{"compound": "amorphous-phase LaAlO3", "system": "reaction La-O + H2 → La-H + H-O of one molecule with one La-O bond, at one 2.22 Å bond picked for a low product, with the attacked La bonded to 6 O, and the leaving O to 3 La at angles of 118° and 127° to the bond", "method": "r2SCAN+rVV10", "remark": "this method missed its lab check on reaction energies; a learned potential made the glass; the search is unsure in glasses with a metal; the attacked bond doesn't fully break", "reaction Gibbs energy at 25 °C and 1 bar partial pressure of each gas [eV]": 0.29, "reaction Gibbs energy at 400 °C and 1 bar partial pressure of each gas [eV]": 0.79, "reaction Gibbs energy at 900 °C and 1 bar partial pressure of each gas [eV]": 1.46}
{"compound": "gaseous Te(NHMe)(NEtMe)", "system": "name: (ethylmethylamido)(methylamido)tellurium", "method": "PBE0-D3(BJ)//ωB97X-D3(BJ)", "remark": "not checked against measurements", "vertical IP [eV]": 7.73, "EA_adiab [eV]": 0.43, "anion vertical detachment energy [eV]": 1.63}
{"compound": "tantalum substituting for silicon at the Σ5 (310)[001] symmetric tilt grain boundary in fluorite NiSi2", "system": "one solute atom per 0.92 nm²", "method": "DFT-PBEsol", "remark": "not checked against measurements; may depend strongly on the coverage; the fracture surfaces are metastable; the cut leaves faces that lie above the crystal's plain ones", "Rice-Wang change in work of separation per solute atom, solute at its most stable site on either fracture surface (negative if embrittling) [eV]": 0.85}
{"compound": "surface formed when 0.8 O atoms per nm² are added to clean Ge(100) with p(2×2) dimer buckling", "system": "recoil ejection of O from the surface, kick along the outward normal to the O atom, which has 2 O-Ge bonds to the surface and is outermost, 1.28 nm² cell at 0 K, one trajectory after a recoil of 7.036 eV", "method": "r2SCAN molecular dynamics", "local magnetic moment in the atomic spheres of the O at 5.98 fs [Bohr magnetons]": 0.00, "local magnetic moment in the atomic spheres of the O at 12.84 fs [Bohr magnetons]": 0.00, "local magnetic moment in the atomic spheres of the O at 20.2 fs [Bohr magnetons]": 0.58, "local magnetic moment in the atomic spheres of the O at 32.3 fs [Bohr magnetons]": 1.25, "local magnetic moment in the atomic spheres of the O at 47.17 fs [Bohr magnetons]": 1.37, "local magnetic moment in the atomic spheres of the O at 64.37 fs [Bohr magnetons]": 1.40}
{"compound": "bare WC(0001), ending in W", "system": "ordered monolayer of the phosphonic acid C12H27O3P (R-PO(OH)2 → RPO3H* + ½ H2, R = dodecyl), 3.42 molecules per nm², 1 per cell", "method": "BEEF-vdW on rev-vdW-DF2 geometries", "remark": "not checked against measurements", "ΔE_rxn per molecule (vs uncoated surface + gas, negative if favourable) [eV]": -2.92, "Φ_bare [eV]": 5.09}
{"compound": "intermetallic ScAl", "space_group": "Pm-3m", "system": "vacancy-mediated Cr diffusion, on Al's site, paired with a vacancy of Al, rich limits set by the pure elements or spontaneous vacancies, ignoring other compounds", "method": "DFT-r2SCAN", "remark": "this method missed its lab check; the whole cell distorts, so it may depend on the cell's size; an upper bound; diffusion in real samples may be far faster", "activation energy for diffusion including vacancy formation in the scandium-rich limit [eV]": 3.29, "activation energy for diffusion including vacancy formation in the aluminum-rich limit [eV]": 4.27}
{"compound": "initially bare tetragonal SrTiO3(001), SrO-ended, after replacing 0.8 O per nm² by S", "system": "1.21 nm² cell", "method": "r2SCAN+rVV10", "N_broken (back bonds, per cell)": 0}
{"compound": "a Ga dangling bond (backed by two As and one O) near the interface of Al2O3 on cation-terminated In0.5Ga0.5As(001)", "system": "0.5 Å into the In0.5Ga0.5As from interface 2, the lower cation-terminated (001) face of In0.5Ga0.5As against Al2O3, total charge 0, reaction: Ga-Cl + H2O → Ga-OH + HCl", "method": "r2SCAN+rVV10", "remark": "one path at one site in one model; not checked against measurements", "EIS − [E(neutral passivated site) + E(H2O, gas)] [eV]": 0.11, "ΔETS relative to a lone neutral passivated DB and H2O gas [eV]": 1.74, "relative energy of the final state (zero = neutral passivated site alone + H2O gas) [eV]": 1.70}
{"compound": "amorphous GaZnO_x (Ga/Zn = 2/1)", "system": "O atom (bonded to 2 Ga and 2 Zn; 3.68 Å from the defect) at an O vacancy holding one H (charge +1; as H on metal; the missing O was bonded to 2 Ga and 1 Zn; nearest metals Zn at 1.9 Å, Ga at 2.0 Å, Ga at 2.5 Å, Ga at 3.1 Å and Ga at 3.2 Å)", "method": "HSE06 on r2SCAN geometries", "remark": "such values missed their lab check; a learned potential made the glass", "C_Q (e²qQ/h) of ¹⁷O [MHz]": 1.77}
{"compound": "the reactant complex of the gas-phase abstraction Rh(EtCp)(CO)2 + Cl → Rh(cyclo[C(CHCH3)CHCHCHCH])(CO)2 + HCl", "system": "doublet", "method": "r2SCAN-D4//ωB97X-D3(BJ)", "remark": "not checked against measurements", "relative enthalpy ΔH at 298 K (isolated reactants taken as zero) [kJ mol⁻¹]": -153.6}
{"compound": "fluorinated monoclinic HfO2(-111) surface (18.3 F/nm²)", "system": "C atom (bonded to 2 H and 2 C; one of 2 alike) of intact adsorbed BuSH, coverage 0.76 per nm²", "method": "HSE06 ΔSCF on r2SCAN+rVV10 geometries", "remark": "its lab check passed, but had no case like this; the surface is metastable, as it has a lower form; a bond of the surface opens", "C 1s binding energy (referenced to the vacuum level of the adsorbate-free surface, calibrated to one measured line) [eV]": 290.68}
{"compound": "MoSi2", "space_group": "I4/mmm", "system": "antisite disorder, long-range order parameter 0.50, where 1 is ordered and 0 random, begun with parallel moments, atoms at rest, averaged over directions", "method": "LDA + Kubo-Greenwood on PBEsol geometries", "remark": "not checked against measurements; the true value may be far higher, owing to localization; the host has few or slow carriers, so it may be off severalfold; run without spin, though such a defect may be magnetic; the lattice partly rebuilt itself on relaxing; a cell changed shape, which a film might not allow; relaxed without spin", "residual resistivity ρ_↑ of the spin channel parallel to the initial magnetic moments [μΩ·cm]": 560, "residual resistivity ρ_↓ of the spin channel antiparallel to the initial magnetic moments [μΩ·cm]": 560}